Calculated properties

Formula & Symmetry & System & Functional & Remark & Result \\
\hline
interstitial O near the interface of amorphous HfO2 on amorphous InGaZnO4 & - & 6.1 Å into the amorphous InGaZnO4 from interface 1, bonded to 1 In + 1 O + 1 Zn at charge 0, bonded to 3 Ga + 1 In at charge -2 & DFT-HSE06 & one site in one model; the glass itself may hold the carrier; this method missed its lab check; includes rebonding & mass-weighted structural difference between the equilibrium geometries in charge states 0 and -2 17.7 amu^½ Å \\
β-Si$_3$N$_4$ & - & technetium-on-silicon substitution, net spin 2 μB at charge -3 and 3 μB at charge -4, in a metastable form at charge -3 & DD-r2SCAN & one charge is never the lowest (negative U); an unsure charge correction & generalised configuration coordinate offset ΔQ between the -3 and -4 charge states 4.76 amu^½ Å; largest atomic displacement between the -3 and -4 charge states 0.78 angstrom \\
near-interfacial O_i defect in an a-La$_2$O$_3$/a-SiO$_2$ stack & - & 1.8 Å into the amorphous La2O3 from interface 1, bonded to 4 La at charge +2, bonded to 4 La at charge -2 & DFT-HSE06 & one site in one model; the defect moves or rebonds away from this site; not converged with the cell's size; its depth differs with its charge; this method missed its lab check; includes rebonding & mass-weighted structural difference between the equilibrium geometries in charge states +2 and 0 13.4 amu^½ Å \\
monoclinic Ga$_2$O$_3$ & - & complex of a vacant gallium site and a sulfur-on-oxygen substitution, on the Ga site with 4 O neighbours at a mean 1.84 Å and the O site with 3 Ga neighbours at a mean 1.91 Å, net spin 0 μB at charge -1 and 1 μB at charge -2, in a metastable form at charge -1 & DD-r2SCAN & the same atoms are lower as another defect; one charge is never the lowest (negative U) & generalised configuration coordinate offset ΔQ between the -1 and -2 charge states 5.24 amu^½ Å; largest atomic displacement between the -1 and -2 charge states 0.79 angstrom \\
ZnO & - & complex of a vacant zinc site and a gallium-on-zinc substitution, net spin 1 μB at charge 0 and 0 μB at charge -1 & DFT-HSE06 & - & generalised configuration coordinate offset ΔQ between the 0 and -1 charge states 2.43 amu^½ Å; largest atomic displacement between the 0 and -1 charge states 0.16 angstrom \\
InP & - & chromium-on-indium substitution, net spin 3 μB at charge 0 and 4 μB at charge -1 & DD-r2SCAN & - & generalised configuration coordinate offset ΔQ between the 0 and -1 charge states 2.84 amu^½ Å; largest atomic displacement between the 0 and -1 charge states 0.13 angstrom \\
monoclinic HfO$_2$ & - & complex of a lanthanum-on-hafnium substitution and a carbon-on-oxygen substitution, on the O site with 4 Hf neighbours at a mean 2.20 Å, net spin 0 μB at charge -1 and 1 μB at charge -2, in a metastable form at charge -1 & HISS & a lower electronic state was found & generalised configuration coordinate offset ΔQ between the -1 and -2 charge states 2.60 amu^½ Å; largest atomic displacement between the -1 and -2 charge states 0.15 angstrom \\
sapphire (Al$_2$O$_3$) & - & complex of a vacant oxygen site and a nitrogen-on-oxygen substitution, net spin 1 μB at charge 0 and 0 μB at charge -1 & DFT-r2SCAN & - & generalised configuration coordinate offset ΔQ between the 0 and -1 charge states 1.98 amu^½ Å; largest atomic displacement between the 0 and -1 charge states 0.24 angstrom \\
interstitial H near the pseudomorphic Al$_{0.25}$Ga$_{0.75}$As/GaAs(001) interface & - & 5.7 Å into the GaAs from interface 1, bonded to 1 As + 1 Ga at charge +1, bonded to 1 Ga at charge -1 & DFT-HSE06 & one site in one model; a metastable level; its depth differs with its charge; this method missed its lab check; includes rebonding & mass-weighted structural difference between the equilibrium geometries in charge states 0 and -1 10.7 amu^½ Å \\
Ge & - & divacancy (V2), net spin 2 μB at charge -2 and 1 μB at charge -3 & DD-r2SCAN & the spin is unsure; a lower electronic state was found; less sure for a partly filled level & generalised configuration coordinate offset ΔQ between the -2 and -3 charge states 2.00 amu^½ Å; largest atomic displacement between the -2 and -3 charge states 0.08 angstrom \\
O vacancy near the interface of HfO2/SiO2 on Si(001) (model 2) & - & 3.7 Å into the amorphous HfO2 from interface 3, the second interface of SiO2 with HfO2, at a site bonded to 3 Hf & DFT-HSE06 & one site in one model; a metastable level; this method missed its lab check; includes rebonding & mass-weighted structural difference between the equilibrium geometries in charge states +1 and 0 6.8 amu^½ Å \\
zinc-blende GaAs & F-43m & vacancy of As next to interstitial H, net spin 1 μB at charge +1 and 0 μB at charge 0 & HISS & one charge is never the lowest (negative U) & generalised configuration coordinate offset ΔQ between the +1 and 0 charge states 10.52 amu^½ Å; largest atomic displacement between the +1 and 0 charge states 0.92 angstrom \\
diamond cubic Si & Fd-3m & Au on Si's site next to Sn on Si's site, net spin 1 μB at charge 0 and 0 μB at charge -1 & DFT-r2SCAN & - & generalised configuration coordinate offset ΔQ between the 0 and -1 charge states 2.32 amu^½ Å; largest atomic displacement between the 0 and -1 charge states 0.12 angstrom \\
zinc-blende BN & - & titanium-on-boron substitution, net spin 1 μB at charge 0 and 2 μB at charge -1 & DD-r2SCAN & - & generalised configuration coordinate offset ΔQ between the 0 and -1 charge states 0.48 amu^½ Å; largest atomic displacement between the 0 and -1 charge states 0.05 angstrom \\
tetragonal SrTiO3 & I4/mcm & Co on Ti's site, net spin 3 μB at charge 0 and 4 μB at charge -1, in a metastable form at charge 0 & DFT-r2SCAN & the spin is unsure; a lower electronic state was found; depends on the cell's size; may include a distortion of the host itself & generalised configuration coordinate offset ΔQ between the 0 and -1 charge states 2.55 amu^½ Å; largest atomic displacement between the 0 and -1 charge states 0.21 angstrom \\
V_O near the SiO$_2$/4H-SiC(1$\bar{1}$00) interface & - & 0.4 Å into the amorphous SiO2 from interface 1, at a site bonded to 2 Si & DFT-HSE06 & one site in one model; this method missed its lab check; includes rebonding & mass-weighted structural difference between the equilibrium geometries in charge states +2 and 0 12.6 amu^½ Å \\
In vacancy near the interface of HfO$_2$ on an In-terminated InAs(001) surface & - & 3.5 Å into the InAs from interface 2, the lower cation-terminated (001) face of InAs against HfO2, at a site bonded to 4 As & DFT-HSE06 & one site in one model; one charge is only metastable; not converged with the cell's size; this method missed its lab check; includes rebonding & mass-weighted structural difference between the equilibrium geometries in charge states -1 and -2 23.7 amu^½ Å \\
O vacancy near the interface in Al$_2$O$_3$/SiO$_2$/Si(001) & - & 0.9 Å into the amorphous SiO2 from interface 4, the lower (001) face of Si against SiO2, at a site bonded to 2 Si & DFT-HSE06 & one site in one model; one charge is only metastable; includes a wider rearrangement of the stack; not converged with the cell's size; this method missed its lab check; includes rebonding & mass-weighted structural difference between the equilibrium geometries in charge states +1 and 0 20.8 amu^½ Å \\
vacant C site near the interface of Al$_2$O$_3$ on 4H-SiC(0001) & - & 5.9 Å into the 4H-SiC from interface 2, the C face, (000-1), of 4H-SiC against Al2O3, at a site bonded to 4 Si & DFT-HSE06 & one site in one model; this method missed its lab check; includes rebonding & mass-weighted structural difference between the equilibrium geometries in charge states 0 and -2 4.7 amu^½ Å \\
an O vacancy near the interface of amorphous Al2O3 on monolayer WSe2 & - & 4.8 Å into the amorphous Al2O3 from interface 1, at a site bonded to 3 Al & HSE06+D3(BJ) & one site in one model; a metastable level; this method missed its lab check; includes rebonding & mass-weighted structural difference between the equilibrium geometries in charge states +1 and 0 8.0 amu^½ Å \\
near-interface hydrogen interstitial in a-SiO$_2$/ML-MoS$_2$ & - & 5.1 Å into the amorphous SiO2 from interface 2, bonded to 1 O at charge +1, bonded to 1 Si at charge -1 & HSE06+D3(BJ) & one site in one model; one charge is only metastable; its depth differs with its charge; this method missed its lab check; includes rebonding & mass-weighted structural difference between the equilibrium geometries in charge states +1 and 0 6.4 amu^½ Å \\
vacant oxygen site near the boundary between amorphous SiO$_2$ and the ($\bar{2}$01) face of β-phase Ga$_2$O$_3$ & - & 2.9 Å into the β-Ga2O3 from interface 1, at a site bonded to 4 Ga & DFT-HSE06 & one site in one model; not converged with the cell's size; this method missed its lab check; includes rebonding & mass-weighted structural difference between the equilibrium geometries in charge states +2 and 0 15.6 amu^½ Å \\
alpha-quartz SiO$_2$ & - & complex of a lithium interstitial and a carbon-on-oxygen substitution, net spin 0 μB at charge +3 and 1 μB at charge +2 & DFT-HSE06 & the same atoms are lower as another defect; one charge is never the lowest (negative U); the pair isn't bound at some charges; an unsure charge correction & generalised configuration coordinate offset ΔQ between the +3 and +2 charge states 1.69 amu^½ Å; largest atomic displacement between the +3 and +2 charge states 0.16 angstrom \\
monoclinic ZrO2 & P21/c & vanadium (V, which isn't a vacancy) on Zr's site, net spin 1 μB at charge +2 and 0 μB at charge +1 & DFT-HSE06 & the same atoms are lower as another defect & generalised configuration coordinate offset ΔQ between the +2 and +1 charge states 2.50 amu^½ Å; largest atomic displacement between the +2 and +1 charge states 0.18 angstrom \\
bixbyite In$_2$O$_3$ & - & complex of a vacant indium site and a magnesium-on-indium substitution, on the In site with 6 O neighbours at a mean 2.18 Å and the In site with 6 O neighbours at a mean 2.19 Å, net spin 0 μB at charge -2 and 1 μB at charge -3, in a metastable form at charge -2 & DFT-r2SCAN & one charge is never the lowest (negative U); the pair isn't bound at some charges & generalised configuration coordinate offset ΔQ between the -2 and -3 charge states 6.89 amu^½ Å; largest atomic displacement between the -2 and -3 charge states 1.20 angstrom \\
interstitial H near the interface of Al2O3 on In-terminated InAs(001) & - & 0.1 Å into the amorphous Al2O3 from interface 2, the lower cation-terminated (001) face of InAs against Al2O3, bonded to 1 O at charge +1, bonded to 1 O at charge -1 & DFT-HSE06 & one site in one model; one charge is only metastable; includes a wider rearrangement of the stack; the H stays a proton, with its electrons on the stack's own atoms; an unsure charge correction; this method missed its lab check; includes rebonding & mass-weighted structural difference between the equilibrium geometries in charge states +1 and -1 10.7 amu^½ Å \\
CuAu-I ordered InGaAs$_2$ & - & palladium-on-gallium substitution, net spin 0 μB at charge +1 and 1 μB at charge 0 & DD-r2SCAN & - & generalised configuration coordinate offset ΔQ between the +1 and 0 charge states 1.20 amu^½ Å; largest atomic displacement between the +1 and 0 charge states 0.04 angstrom \\
GaP & - & gallium antisite on the phosphorus site, net spin 1 μB at charge -1 and 0 μB at charge -2 & DFT-r2SCAN & - & generalised configuration coordinate offset ΔQ between the -1 and -2 charge states 2.06 amu^½ Å; largest atomic displacement between the -1 and -2 charge states 0.10 angstrom \\
nitrogen vacancy near the Si$_4$O$_5$N$_2$/Si(001) interface & - & 3.0 Å into the amorphous Si4O5N2 from interface 2, at a site bonded to 3 Si & DFT-HSE06 & one site in one model; the defect moves or rebonds away from this site; its rebonding leaves an atom further out short of a bond; this method missed its lab check; includes rebonding & mass-weighted structural difference between the equilibrium geometries in charge states +1 and 0 10.8 amu^½ Å \\
cubic Y$_2$O$_3$ & Ia$\bar{3}$ & silicon-on-yttrium substitution, on the Y site with 6 O neighbours at a mean 2.28 Å, net spin 1 μB at charge +2 and 0 μB at charge +1 & DFT-r2SCAN & - & generalised configuration coordinate offset ΔQ between the +2 and +1 charge states 2.40 amu^½ Å; largest atomic displacement between the +2 and +1 charge states 0.14 angstrom \\
Si$_2$N$_2$O & Cmc2$_1$ & titanium-on-silicon substitution, net spin 0 μB at charge 0 and 1 μB at charge -1 & DFT-HSE06 & - & generalised configuration coordinate offset ΔQ between the 0 and -1 charge states 1.69 amu^½ Å; largest atomic displacement between the 0 and -1 charge states 0.22 angstrom \\
AlN & - & arsenic-on-nitrogen substitution, net spin 1 μB at charge +1 and 0 μB at charge 0 & DD-r2SCAN & - & generalised configuration coordinate offset ΔQ between the +1 and 0 charge states 1.64 amu^½ Å; largest atomic displacement between the +1 and 0 charge states 0.24 angstrom \\